First-principles data

We ran HSE06 on r2SCAN geometries on a Ga atom (neighbours O at 1.82, 1.87 and 1.88 Å; H at 1.53 Å; nearest metal Ga at 3.02 Å; 1.53 Å from the defect) at an O vacancy holding one H (charge -1; as H on metal; the missing O was bonded to 1 In and 2 Ga; nearest metals Ga at 1.6 Å, In at 1.6 Å, Ga at 2.2 Å, In at 3.1 Å and Ga at 3.6 Å) in non-crystalline InGaZnO4 formed by cooling at 3 kelvin per picosecond (remark: such values missed their lab check; a learned potential made the glass; metals trap two of the electrons, and in HSE06 such forms are almost never as stable as charge +1) and found that its C_Q(⁷¹Ga) is 19.2 MHz and its asymmetry parameter of the nuclear quadrupole interaction is 0.86.